Calculated properties

HSE06 predicts that the oxygen–zirconium complex (O_N–Zr_Al) in w-aluminum nitride (charge 0, spin 1, about Cs symmetry, nucleus: Al with 3 N at 1.88 to 1.93 Å and 1 O at 1.97 Å, 2.76 Å from the atom with the most spin) (remark: the ground state is unsure; the isotropic part lacks core polarization) has an a_iso(²⁷Al) of 25.6 MHz and a b(²⁷Al) = (A∥ − A_iso)/2 of 4.62 MHz.

DD-PBE0 on HSE06 geometries predicts that an interstitial iridium atom (Ir_i) in α-aluminium oxide (R-3c, #167) (charge +2, spin 1/2, about Ci symmetry, nucleus: Al with 6 O at 1.78 to 2.15 Å, 2.29 Å from the atom with the most spin, mean of 2 alike) (remark: the isotropic part lacks core polarization) has an a_iso(²⁷Al) of -11.8 MHz and a b(²⁷Al) = (A∥ − A_iso)/2 of 0.84 MHz.